{"compound": "TlLaIn2Cl6", "space_group": "R3, no. 146", "method": "DFT-PBEsol", "volumetric mass density [g/cm^3]": 3.819, "average nearest-neighbor distance [Å]": 2.869, "unit cell dimension a [Å]": 7.810, "⟨d_NN⟩ (Tl site, 6-fold coordination) [Å]": 3.149}